Calculated properties

We ran HSE06+D3 on PtRuP$_8$F$_{24}$ in Amm2, no. 38 and found that its average volume per atom is 17 Å³/atom.
We ran r2SCAN on AgBi$_9$Nb$_4$W$_4$O$_{36}$ in Pm, no. 6 and found that its average volume per atom is 14 Å³/atom.